Simulation summary

DFT (r2SCAN) predicts that V10Sn3Si3 (P-62m) (-3.6% biaxial strain in the (10-10) plane, other dimensions held) has a mean distance to the closest neighbouring atom of 2.415 Å, a shortest Sn–neighbor distance in the first coordination shell of 2.553 Å and a longest Sn bond length in the first coordination shell of 2.862 Å.
DFT (PBEsol) gives GeO8Ti3 (C222, no. 21) (in the unit cell of HfTi3O8) a mean distance to the closest neighbouring atom of 1.950 Å and an average distance from the Ge site to its 6 nearest neighbors of 1.940 Å.
DFT (PBEsol) gives LuVHg (Fmm2) (-3% biaxial strain in the (010) plane, other dimensions held) a mean distance to the closest neighbouring atom of 2.842 Å, a shortest Lu–neighbor distance in the first coordination shell of 2.886 Å and a longest Lu bond length in the first coordination shell of 3.464 Å.
PBE+D3(BJ) gives TiS2 (P-3m1) (+2.4% uniaxial strain along [1-100], other dimensions held) a mean distance to the closest neighbouring atom of 2.413 Å, a shortest S–neighbor distance in the first coordination shell of 2.413 Å and a longest S bond length in the first coordination shell of 2.431 Å.
DFT (r2SCAN) gives GeO4Zr (I-4m2, no. 119) ((110) biaxial strain, ε_∥ = +3%, ε_⊥ = 0) a mean distance to the closest neighbouring atom of 1.966 Å, a shortest O–neighbor distance in the first coordination shell of 1.920 Å and a longest O bond length in the first coordination shell of 2.454 Å.
DFT (PBEsol) gives an atomically thin sheet of CdGeO4Sn2 (in the unit cell of Sn2GeZnO4) a mean distance to the closest neighbouring atom of 2.094 Å, a geometric thickness (center to center of the outermost atoms) of 2.208 Å and an average distance from the Cd site to its 4 nearest neighbors of 2.179 Å.
DFT (PBEsol) predicts that Au6CdSe6Zr (R3, no. 146) ((0001) biaxial strain, ε_∥ = +1.5%, ε_⊥ = 0) has a mean distance to the closest neighbouring atom of 2.519 Å, a shortest Cd–neighbor distance in the first coordination shell of 2.636 Å and a longest Cd bond length in the first coordination shell of 2.636 Å.
DFT (LDA) predicts that Ca2FeI6 (Fm-3m, no. 225) (in the unit cell of Sr2FeI6) has a mean distance to the closest neighbouring atom of 2.782 Å and an average distance from the Ca site to its 12 nearest neighbors of 3.683 Å.
DFT (PBEsol) gives AuCu3Sn4 (C2/m, no. 12) (+4.5% [010]/[100] shear strain) a mean distance to the closest neighbouring atom of 2.585 Å, a shortest Cu–neighbor distance in the first coordination shell of 2.493 Å and a longest Cu bond length in the first coordination shell of 2.819 Å.
DFT (PBE) gives ordered Cd0.5Zn0.5O (P3m1, no. 156) (+1.5% [0001]/[1-100] shear strain) a mean distance to the closest neighbouring atom of 2.064 Å, a shortest O–neighbor distance in the first coordination shell of 1.969 Å and a longest O bond length in the first coordination shell of 2.231 Å.
DFT (PBEsol) predicts that an atomically thin sheet of ordered InSe0.5S0.5 (under an in-plane biaxial strain of -1.5%) has a mean distance to the closest neighbouring atom of 2.546 Å, a geometric thickness (center to center of the outermost atoms) of 5.502 Å, a shortest Se–neighbor distance in the first coordination shell of 2.614 Å and a longest Se bond length in the first coordination shell of 2.628 Å.
DFT (PBEsol) gives TaCrN2 (P4/mmm) (+4.5% biaxial strain in the (001) plane, other dimensions held) a mean distance to the closest neighbouring atom of 2.112 Å, a shortest N–neighbor distance in the first coordination shell of 2.112 Å and a longest N bond length in the first coordination shell of 2.237 Å.
DFT (r2SCAN) gives stannite Cu2HgSnSe4 (I-42m) (+4.5% uniaxial strain along [001], other dimensions held) a mean distance to the closest neighbouring atom of 2.512 Å, a shortest Hg–neighbor distance in the first coordination shell of 2.724 Å and a longest Hg bond length in the first coordination shell of 2.724 Å.
DFT (PBEsol) predicts that CrMoN2 (P-3m1) (+2% biaxial strain in the (0001) plane, other dimensions held) has a mean distance to the closest neighbouring atom of 2.079 Å, a shortest Mo–neighbor distance in the first coordination shell of 2.170 Å and a longest Mo bond length in the first coordination shell of 2.170 Å.
DFT (PBEsol) predicts that B2CoFe (Pmn21, no. 31) ((001) biaxial strain, ε_∥ = +3%, ε_⊥ = 0) has a mean distance to the closest neighbouring atom of 1.977 Å, a shortest B–neighbor distance in the first coordination shell of 1.844 Å and a longest B bond length in the first coordination shell of 1.844 Å.
DFT (r2SCAN) predicts that CaSe (Fm-3m, no. 225) (in the unit cell of CaS) has a mean distance to the closest neighbouring atom of 2.852 Å and an average distance from the Se site to its 6 nearest neighbors of 2.852 Å.
DFT (PBE) gives MoN (P63/mmc, no. 194) ((10-10) biaxial strain, ε_∥ = +1.6%, ε_⊥ = 0) a mean distance to the closest neighbouring atom of 2.180 Å, a shortest Mo–neighbor distance in the first coordination shell of 2.161 Å and a longest Mo bond length in the first coordination shell of 2.244 Å.
DFT (PBE) gives GeLi4Se6Si (Cm, no. 8) (in the unit cell of Li4GeSiS6) a mean distance to the closest neighbouring atom of 2.307 Å and a mean first-shell distance at the Se site of 2.364 Å.
DFT (PBE) predicts that KLaO3Pd (C2/m, no. 12) ((010) biaxial strain, ε_∥ = +1.6%, ε_⊥ = 0) has a mean distance to the closest neighbouring atom of 2.243 Å, a shortest Pd–neighbor distance in the first coordination shell of 2.022 Å and a longest Pd bond length in the first coordination shell of 2.109 Å.
DFT (PBE) predicts that ClNa (Fm-3m, no. 225) (in the unit cell of NaBr) has a mean distance to the closest neighbouring atom of 3.018 Å and an average distance from the Cl site to its 6 nearest neighbors of 3.018 Å.
DFT (r2SCAN) gives HfN4Nb2Ti (P2/m, no. 10) ((001) biaxial strain, ε_∥ = +1.5%, ε_⊥ = 0) a mean distance to the closest neighbouring atom of 2.195 Å, a shortest Hf–neighbor distance in the first coordination shell of 2.203 Å and a longest Hf bond length in the first coordination shell of 2.207 Å.
DFT (PBEsol) predicts that SrHfRu4Si4 (C2/m) (+1.6% biaxial strain in the (010) plane, other dimensions held) has a mean distance to the closest neighbouring atom of 2.492 Å, a shortest Hf–neighbor distance in the first coordination shell of 3.106 Å and a longest Hf bond length in the first coordination shell of 3.527 Å.
DFT (PBE) gives O3SrZr (Pm-3m, no. 221) (in the unit cell of SrRuO3) a mean distance to the closest neighbouring atom of 2.148 Å and an average distance from the Zr site to its 6 nearest neighbors of 1.983 Å.
DFT (PBEsol) gives CoMn2Ni (Pmmm, no. 47) ((001) biaxial strain, ε_∥ = +2%, ε_⊥ = 0) a mean distance to the closest neighbouring atom of 2.441 Å and a shortest Mn–neighbor distance in the first coordination shell of 2.425 Å.